First-principles data

Within DFT-LDA, InTe2 (space group P-3m1) (-1% biaxial strain in the (10-10) plane) is found to have a volume of 28 Å³/atom.

Within PET-OMat-S (machine-learned potential), AlGaNi3Ta (space group P4mm, no. 99) (remark: without LO-TO splitting) is found to have a highest phonon wavenumber at q = 0 (without LO–TO splitting) of 310 1/cm.